Simulation summary

GGA-PBEsol gives a Fe atom occupying a Mn lattice site (FeMn) in MnNaSb (P4/nmm, #129) (on 1 of 8 sublattice sites) a net spin moment of the cell of 0.982 μB and a largest spin moment on one atom of 3.545 μB.
rSCAN gives an In atom occupying a Ti lattice site (InTi) in rhombohedral BaO3Ti (on 1 of 7 sublattice sites) (remark: doubtful) a net spin moment of the cell of 1 μB.
HSE gives a Sb atom occupying a Ge lattice site (SbGe) in ordered MgZnSi0.5Ge0.5S4 (C2/m, #12) (on 1 of 4 sublattice sites) (remark: doubtful) a net spin moment of the cell of 1 μB.
MS2 predicts that an As atom occupying an O lattice site (AsO) (site 5 of 6) in NbO5Ta (P2/m, #10) (dopant: As, 10%) (remark: doubtful) has a net spin moment of the cell of 0.143 μB and a largest spin moment on one atom of 0.051 μB.
GGA-PBEsol gives a Si atom occupying an Al lattice site (SiAl) (site 1 of 2) in Al2Se2Te2Zn (C2, #5) (dopant: Si, 10%) (remark: doubtful: the moment doesn't fit the electron count, so bands are partly filled on this k-mesh) a net spin moment of the cell of 0.759 μB and a largest spin moment on one atom of 0.120 μB.
GGA-PBEsol predicts that a Zn atom occupying an Al lattice site (ZnAl) in AlNbO4 (Pbcn, #60) (on 1 of 8 sublattice sites) has a net spin moment of the cell of 0.998 μB and a largest spin moment on one atom of 0.073 μB.
GGA-PBEsol predicts that a neutral Si vacancy (VSi) in HfO4Si (Cmmm, #65) (supercell of 24 atoms) has a net spin moment of the cell of 3.945 μB and a largest spin moment on one atom of 0.454 μB.
GGA-PBEsol predicts that a neutral O vacancy (VO) in a sheet of H2MnO2 (supercell of 35 atoms) (remark: not the ground state) has a net spin moment of the cell of 35 μB and a largest spin moment on one atom of 4.495 μB.
r²SCAN predicts that a neutral Mg-on-Sn antisite defect (MgSn) in MgN2Sn (R3m, #160) (supercell of 28 atoms) has a net spin moment of the cell of 2 μB.
LAK predicts that a Mn atom occupying a Sn lattice site (MnSn) in Ge5Sn (P3m1, #156) (on 1 of 4 sublattice sites) has a net spin moment of the cell of 3.656 μB and a largest spin moment on one atom of 3.851 μB.
PW91 gives a Nb atom occupying a Ta lattice site (NbTa) in CrO4Ta (Cmmm, #65) (on 1 of 4 sublattice sites) a net spin moment of the cell of 12 μB and a largest spin moment on one atom of 2.775 μB.
WC predicts that a Cl atom occupying an O lattice site (ClO) in layered CoLiO2 (R-3m, #166) (on 1 of 14 sublattice sites) has a net spin moment of the cell of 1 μB and a largest spin moment on one atom of 0.291 μB.
GGA-PBE gives a Sb atom occupying a Te lattice site (SbTe) (3-fold site) in a sheet of Bi2GeTe4 (on 1 of 16 sublattice sites) a net spin moment of the cell of 0.981 μB and a largest spin moment on one atom of 0.078 μB.
GGA-PBE predicts that a neutral Ge vacancy (site 1 of 5) in Sn2Ge5Si5 (P3m1) (36-atom cell) (remark: doubtful: the moment doesn't fit the electron count, so bands are partly filled on this k-mesh) has a net spin moment of the cell of 0.758 μB and a largest spin moment on one atom of 0.062 μB.
GGA-PBEsol predicts that a P atom occupying a S lattice site (PS) in wurtzite CdS (P63mc, #186) (on 1 of 18 sublattice sites) (remark: doubtful) has a net spin moment of the cell of 0.391 μB and a largest spin moment on one atom of 0.070 μB.
r²SCAN predicts that a neutral In vacancy (VIn) in ordered Sc0.75In0.25N (Pmmm, #47) (supercell of 32 atoms) (remark: doubtful: the moment doesn't fit the electron count, so bands are partly filled on this k-mesh) has a net spin moment of the cell of 2.464 μB and a largest spin moment on one atom of 0.254 μB.
GGA-PBEsol gives a neutral H interstitial in Fe3CoF8 (Cmmm) (24-atom cell) (remark: doubtful: the moment doesn't fit the electron count, so bands are partly filled on this k-mesh) a net spin moment of the cell of 2.787 μB and a largest spin moment on one atom of 3.566 μB.
GGA-PBEsol predicts that a neutral H interstitial (H(i)) in HLiS (Ama2, #40) (supercell of 48 atoms) has a net spin moment of the cell of 0.968 μB and a largest spin moment on one atom of 0.291 μB.
GGA-PBEsol gives a N atom occupying an O lattice site (NO) (6-fold site) in CoIn2Na3O6 (C2/m, #12) (dopant: N, 16.7%) a net spin moment of the cell of 1 μB and a largest spin moment on one atom of 0.571 μB.
GGA-PBEsol predicts that a W atom occupying a Nb lattice site (WNb) in KLi4NbO5 (P-1, #2) (on 1 of 4 sublattice sites) has a net spin moment of the cell of 1 μB.
PW91 gives a Sn atom occupying an Al lattice site (SnAl) (site 2 of 2) in Al2Ga3N6Sc (P3m1, #156) (dopant: Sn, 25%) (remark: doubtful: the moment doesn't fit the electron count, so bands are partly filled on this k-mesh) a net spin moment of the cell of 0.625 μB and a largest spin moment on one atom of 0.074 μB.
GGA-PBEsol predicts that a neutral C vacancy (next to 3 Si and 1 Ti) in TiSiC2 (P3m1) (under -1.5% of biaxial strain in the (0001) plane (on the ordered crystal's own axes), 32-atom cell) (remark: doubtful: the moment doesn't fit the electron count, so bands are partly filled on this k-mesh) has a net spin moment of the cell of 0.622 μB and a largest spin moment on one atom of 0.109 μB.
GGA-PBE gives a neutral B vacancy (VB) in BBe2F2O3Rb (R32, #155) (supercell of 36 atoms) a net spin moment of the cell of 3 μB and a largest spin moment on one atom of 0.643 μB.
HSE gives a Sb atom occupying a Mo lattice site (SbMo) in ordered W0.5Mo0.5S0.5Se1.5 (P3m1, #156) (on 1 of 4 sublattice sites) (remark: doubtful) a net spin moment of the cell of 0.500 μB and a largest spin moment on one atom of 0.127 μB.